Simulation summary

## geikielite (magnesium titanate), -3.6% [1-100] uniaxial strain, lateral dimensions fixed
DFT-PBEsol results
E(ε) − E(0): 14.29 meV/atom
stress along the uniaxial loading direction (positive for tension): -12.77 GPa